Calculated properties

Formula  Symmetry  Method  Volume [Å^3/atom]
HgTe5  Pmna  PET-OMAD-S (machine-learned potential)  31